Calculated properties

Task: estimate the optB88-vdW//rev-vdW-DF2 result for Ru(CH<sub>2</sub>CHCH<sub>2</sub>)(CH<sub>2</sub>CCH<sub>2</sub>) adsorbed on the Ru(0001) surface (remark: the same calculation in rev-vdW-DF2 missed its lab check).
Answer: formation energy (against Ru(s), CH4(g) and H2(g)) 5.14 eV